* monoclinic Ag$_2$HgGeTe$_2$S$_2$ (space group C2, monoclinic): G0W0 with spin-orbit coupling calculated band gap E$_g$ 0.73 eV
* monoclinic LiH$_2$AsO$_4$ (space group C2/m, monoclinic): DFT-HSE06 calculated band gap E$_g$ 4.76 eV
* monoclinic Sb$_2$O$_5$ (space group P2$_1$/c, monoclinic): DFT-HSE06 calculated band gap E$_g$ 2.72 eV; vs lab value: Sb2O5 (phase not stated): band gap = 3.0 eV (anodic passive film on the metal)
* orthorhombic UO$_2$Cl$_2$ (space group Pnma, orthorhombic): DFT-HSE06 calculated band gap E$_g$ 3.45 eV
* Ba6PbGe14Si9O54 (space group Pm): DFT-HSE06 calculated band gap E$_g$ 4.18 eV
* rhombohedral AlTe (space group R$\bar{3}$m, rhombohedral): DFT-HSE06 calculated band gap E$_g$ 1.45 eV
* trigonal Na$_2$Ra$_3$HgAs$_2$S$_2$ (space group P$\bar{3}$m1, trigonal): DFT-HSE06 calculated band gap E$_g$ 1.63 eV
* hexagonal LaNb$_3$O$_6$ (space group P6$_3$/mcm, hexagonal): DFT-HSE06 calculated band gap E$_g$ 2.10 eV
* monoclinic SrB$_2$O$_4$ (space group P2$_1$/c, monoclinic): DFT-HSE06 calculated band gap E$_g$ 8.22 eV
* TaNb2O3 (space group P4/mmm): DFT-PBEsol calculated band gap E$_g$ 0.00 eV
* orthorhombic FeAuSe$_2$ (space group Pna2$_1$, orthorhombic): DFT-HSE06 calculated band gap E$_g$ 1.41 eV
* orthorhombic Rh$_5$In$_4$Al (space group Cmmm, orthorhombic): r2SCAN+rVV10 calculated band gap E$_g$ 0.00 eV